Calculations on a nanosheet of CoC2N2S2 with GGA-PBE yield a lattice parameter along the a axis of 3.654 Å, a b-axis lattice constant of 10.27 Å, an avg. NN distance r_NN of 1.407 Å, a z_max − z_min of the atomic positions of 2.946 Å, a min. N–1NN distance of 1.176 Å and a longest N–X distance (X = first-shell neighbor) of 1.176 Å. Calculations on TiMnO4 [Pmn2_1, #31] with GGA-PBEsol (remark: not the ground state) yield a lattice parameter along the a axis of 2.901 Å, a b-axis lattice constant of 9.182 Å, a cell parameter along the c axis of 4.748 Å, a mass density of 4.380 g/cc and an avg. NN distance r_NN of 1.905 Å. With r2SCAN+D3(BJ), we obtain for CuInO2 [I4mm, #107] (at 8 GPa) a lattice parameter along the a axis of 4.019 Å, a cell parameter along the c axis of 6.145 Å, a mass density of 7.038 g/cc, an avg. NN distance r_NN of 2.044 Å and an average In-site bond length (4 nearest neighbors) of 2.136 Å. With r²SCAN, we obtain for LiCr3O8 [Pnnm, #58] (+1% uniaxial strain parallel to [001]) (remark: not the ground state) a lattice parameter along the a axis of 6.194 Å, a b-axis lattice constant of 8.178 Å, a cell parameter along the c axis of 5.502 Å, a mass density of 3.466 g/cc, an avg. NN distance r_NN of 1.691 Å and a min. Cr–1NN distance of 1.572 Å. With GGA-PBE, we obtain for ZrTaCN [P3m1, #156] (-1% equibiaxial strain in (0001)) a lattice parameter along the a axis of 3.110 Å, a cell parameter along the c axis of 5.502 Å, a mass density of 10.74 g/cc, an avg. NN distance r_NN of 2.233 Å, a min. Zr–1NN distance of 2.277 Å and a longest Zr–X distance (X = first-shell neighbor) of 2.322 Å. With r2SCAN+D3(BJ), we obtain for ordered Hf0.5Zr0.5Se1.5Te0.5 [P3m1, #156] (+0.5% equibiaxial strain in (0001)) a lattice parameter along the a axis of 3.834 Å, a cell parameter along the c axis of 12.65 Å, a mass density of 6.540 g/cc, an avg. NN distance r_NN of 2.715 Å, a min. Se–1NN distance of 2.655 Å and a longest Se–X distance (X = first-shell neighbor) of 2.701 Å. Calculations on La2CH2 [I-4m2] with r²SCAN yield a lattice parameter along the a axis of 4.284 Å, a cell parameter along the c axis of 14.29 Å, a mass density of 3.694 g/cc, an avg. NN distance r_NN of 2.411 Å, a min. H–1NN distance of 2.386 Å and a longest H–X distance (X = first-shell neighbor) of 2.449 Å. With GGA-PBE, we obtain for La2Y2N3F3 [Pm, #6] (+1.6% uniaxial strain parallel to [001]) a lattice parameter along the a axis of 6.440 Å, a b-axis lattice constant of 3.719 Å, a cell parameter along the c axis of 7.259 Å, a mass density of 5.308 g/cc, an avg. NN distance r_NN of 2.336 Å and a min. F–1NN distance of 2.303 Å.